Computed values

| crystal | space group | case | functional | remark | result |
|---|---|---|---|---|---|
| ordered Zr0.625Ti0.375N | P4/mmm | - | r2SCAN meta-GGA | - | density of states within about 0.4 eV of the Fermi level 0.373 states/eV per atom |
| ordered Ba0.5Sr0.25Ca0.25O | P4/mmm | - | DFT (PBEsol) | doubtful: two programs disagree under PBEsol | energy of mixing from Sr3CaO4 and Ba3CaO4 in the Pm-3m structure 27.88 meV/atom |
| Mg8Pt2Bi3 | Cmmm | - | HLE17 | - | density of states within about 0.4 eV of the Fermi level 0.342 states/eV per atom |
| ordered Ba0.5Sr1.5CaTcO6 | P-4 | - | HSE06 hybrid DFT | doubtful: the run may have ended in a false, metastable or unconverged electronic or spin state | density of states within about 0.4 eV of the Fermi level 0.346 states/eV per atom |
| MnP-type palladium monosilicide | Pnma | - | DFT (PBEsol) | - | elastic Debye temperature 408.2 K |
| SnSi8C | P1 | neutral Si vacancy (site 8 of 8), 30-atom cell, from the pure elements | r2SCAN meta-GGA | - | formation energy 3.77 eV |
| GaPdSrBa | R3m | (11-20) slab, 8.9 Å film | MVS | - | work function 2.73 eV |
| Ga2Si2O7 | P2_1/c | - | DFT (PBEsol) | - | volume 11.0 Å³/atom |
| Mo3TaCN3 | P3m1 | Si dopant on a C site, 1 in 4 | r2SCAN meta-GGA | - | substitution energy 2.95 eV |
| Fe3Si | P4/mmm | neutral Fe vacancy (next to 4 Fe and 4 Si), 32-atom cell, Fe-rich | PET-OMat-S (machine-learned potential) | - | formation energy 1.18 eV |
| RuTa15 | Pm-3m | neutral O interstitial defect, 32-atom cell, Ru-rich | TM | doubtful: it includes the strain energy of another functional's geometry | formation energy -3.75 eV |
| Pd9CrTa2 | P4/mmm | - | r2SCAN meta-GGA | - | lattice constant a 3.929 Å; lattice constant c 11.78 Å |
| ScBiO3 | R-3 | neutral Sc vacancy, 30-atom cell | DD-RSH-CAM | doubtful | calculated widest gap near the Fermi level 1.768 eV |
| 4H-barium ruthenate | P6_3/mmc | Fe dopant on a Ru site, 1 in 8 | DFT-LDA | - | density of states within about 0.4 eV of the Fermi level 0.595 states/eV per atom; spin polarisation near the Fermi level 3.17 %; net spin moment of the cell 3.474 μB; largest spin moment on one atom 3.438 μB |
| rock-salt YP | Fm-3m | S substituting for P, 1 in 16 | HSE06 hybrid DFT | - | density of states within about 0.4 eV of the Fermi level 0.095 states/eV per atom |
| AuMg2 | Pnma | neutral native Mg interstitial, 24-atom cell, Mg-rich | WC | doubtful: it includes the strain energy of another functional's geometry | formation energy 1.52 eV |